Calculated properties

Task: estimate the PBEsol result for In2PSb (space group No. 12).
Answer: mean density of states in a window of roughly ±0.4 eV centred on EF 0.447 states/eV per atom and highest Γ-point phonon frequency of the simulation cell 238.0 cm^-1

Q: What does r2SCAN give for La3Y3Au4Zn2 (space group I4/mmm)?
A: The mean density of states in a window of roughly ±0.4 eV centred on EF is 0.712 states/eV per atom, the highest Γ-point phonon frequency of the simulation cell is 149.7 cm^-1 and the excess enthalpy over a mechanical mixture of P4/mmm Y3Au2Zn and P4/mmm La3Au2Zn is 25.44 meV/atom.

Q: What does HSE06 give for Co2V3Zr (space group No. 42)?
A: The mean density of states in a window of roughly ±0.4 eV centred on EF is 0.535 states/eV per atom, the shear modulus (VRH average) is 47.27 GPa, the aggregate Young's modulus Y (VRH) is 131.2 GPa, the highest Γ-point phonon frequency of the simulation cell is 334.1 cm^-1, the isotropic Poisson ratio (VRH) is 0.388 and the aggregate compressional wave velocity VP is 5.930 km/s.

Task: estimate the r2SCAN result for Au8NbPt2Ta (space group No. 12) (on the lattice of TaNbPt2Pd8).
Answer: mean density of states in a window of roughly ±0.4 eV centred on EF 0.599 states/eV per atom

Task: estimate the HSE06 result for Al3Ru6TaZr2 (space group No. 65).
Answer: mean density of states in a window of roughly ±0.4 eV centred on EF 0.282 states/eV per atom

Task: estimate the SCAN+rVV10 result for Al2Pt (space group No. 140) (on the lattice of Al2Cu).
Answer: mean density of states in a window of roughly ±0.4 eV centred on EF 0.301 states/eV per atom

Q: What does r2SCAN give for Au2HgPt (space group No. 35)?
A: The mean density of states in a window of roughly ±0.4 eV centred on EF is 0.309 states/eV per atom and the highest Γ-point phonon frequency of the simulation cell is 146.2 cm^-1.

Task: estimate the rev-vdW-DF2 result for Cd2RhZn3 (space group No. 123).
Answer: mean density of states in a window of roughly ±0.4 eV centred on EF 0.338 states/eV per atom

Task: estimate the LDA result for TiRu2RhAl2 (space group P2/m).
Answer: mean density of states in a window of roughly ±0.4 eV centred on EF 0.458 states/eV per atom

Q: What does r2SCAN give for AlB2-type yttrium diboride?
A: The mean density of states in a window of roughly ±0.4 eV centred on EF is 0.296 states/eV per atom, the ħω_p (directional average) is 5.219 eV, the intraband plasma energy for polarisation parallel to the basal plane is 5.407 eV, the intraband plasma frequency ωp (E ∥ c) is 4.821 eV, the direction-averaged ρλ is 12.19 10⁻¹⁶ Ω m² and the ρ0λ within the basal plane is 11.16 10⁻¹⁶ Ω m².

Task: estimate the LDA result for HfInN2 (space group No. 123).
Answer: mean density of states in a window of roughly ±0.4 eV centred on EF 0.264 states/eV per atom and excess enthalpy over a mechanical mixture of Fm-3m HfN and Fm-3m InN 211.9 meV/atom

Q: What does HSE06 give for CoCu4PtSc6 (space group No. 12)?
A: The mean density of states in a window of roughly ±0.4 eV centred on EF is 0.461 states/eV per atom.

Task: estimate the r2SCAN result for Ge3Pd4Pt2 (space group No. 38).
Answer: mean density of states in a window of roughly ±0.4 eV centred on EF 0.225 states/eV per atom and highest Γ-point phonon frequency of the simulation cell 243.6 cm^-1

Task: estimate the rVV10 result for Zr3TiSe2Te6 (space group P2/m) (+2% biaxial strain in the (001) plane).
Answer: mean density of states in a window of roughly ±0.4 eV centred on EF 0.398 states/eV per atom, strain-induced change in total energy 4.540 meV/atom and average in-plane stress (σxx + σyy)/2 (tensile > 0) 1.216 GPa

Task: estimate the PBEsol result for Al3Co2Ti (space group No. 123).
Answer: mean density of states in a window of roughly ±0.4 eV centred on EF 0.610 states/eV per atom and highest Γ-point phonon frequency of the simulation cell 399.0 cm^-1

Q: What does WC give for vanadium (space group No. 229)?
A: The mean density of states in a window of roughly ±0.4 eV centred on EF is 1.649 states/eV per atom.

Q: What does WC give for HgMg2O3 (space group No. 129)?
A: The mean density of states in a window of roughly ±0.4 eV centred on EF is 0.070 states/eV per atom.

Task: estimate the HSE06 result for Ag3Hf2TiZr6 (space group No. 65).
Answer: mean density of states in a window of roughly ±0.4 eV centred on EF 0.684 states/eV per atom

Task: estimate the HSE06 result for Al3Ga3Ni4V2 (space group No. 139).
Answer: mean density of states in a window of roughly ±0.4 eV centred on EF 0.353 states/eV per atom

Q: What does LDA (VWN) give for PdCd (space group Pmma)?
A: The mean density of states in a window of roughly ±0.4 eV centred on EF is 0.325 states/eV per atom.

Task: estimate the r2SCAN result for CuFr2Li2Po4Zn (space group No. 21).
Answer: mean density of states in a window of roughly ±0.4 eV centred on EF 0.464 states/eV per atom, highest Γ-point phonon frequency of the simulation cell 314.8 cm^-1 and excess enthalpy over a mechanical mixture of I-4m2 FrLiZnPo2 and I-4m2 FrLiCuPo2 11.97 meV/atom

Q: What does rev-vdW-DF2 give for Ba3S6Ti2 (space group No. 139) (-1% biaxial strain in the (001) plane)?
A: The mean density of states in a window of roughly ±0.4 eV centred on EF is 0.626 states/eV per atom, the spin polarization around the Fermi energy is 7.80 % and the largest on-site spin moment is 0.103 Bohr magnetons.

Q: What does PBEsol give for Na2Pd3 (space group C2/m)?
A: The mean density of states in a window of roughly ±0.4 eV centred on EF is 0.733 states/eV per atom.

Q: What does LDA give for Hf3NbPd8 (space group C2/m) (on the lattice of NbV3Pd8)?
A: The mean density of states in a window of roughly ±0.4 eV centred on EF is 0.539 states/eV per atom.

Q: What does r2SCAN give for Hf5Mg3Zr (space group No. 8)?
A: The mean density of states in a window of roughly ±0.4 eV centred on EF is 0.605 states/eV per atom, the shear modulus (VRH average) is 53.37 GPa, the aggregate Young's modulus Y (VRH) is 130.9 GPa, the highest Γ-point phonon frequency of the simulation cell is 247.7 cm^-1, the excess enthalpy over a mechanical mixture of R-3m MgZr2 and R-3m MgHf2 is 1.380 meV/atom and the isotropic Poisson ratio (VRH) is 0.226.

Task: estimate the MS1 result for CoSn (space group No. 63).
Answer: mean density of states in a window of roughly ±0.4 eV centred on EF 0.881 states/eV per atom

Task: estimate the LDA result for Mg2NbPb (space group C2/m).
Answer: mean density of states in a window of roughly ±0.4 eV centred on EF 0.704 states/eV per atom

Task: estimate the N12 result for AlIrRuTa (space group No. 160).
Answer: mean density of states in a window of roughly ±0.4 eV centred on EF 0.884 states/eV per atom

Q: What does HSE06 give for As3Ga5In2N4 (space group No. 8)?
A: The mean density of states in a window of roughly ±0.4 eV centred on EF is 0.041 states/eV per atom.

Task: estimate the HSE06 result for gray tin (tin).
Answer: mean density of states in a window of roughly ±0.4 eV centred on EF 0.034 states/eV per atom

Q: What does TASK give for SrNbP2O8 (space group C2/m)?
A: The mean density of states in a window of roughly ±0.4 eV centred on EF is 0.282 states/eV per atom.

Q: What does LDA give for SrGaB2S3O3 (space group P1)?
A: The mean density of states in a window of roughly ±0.4 eV centred on EF is 0.161 states/eV per atom.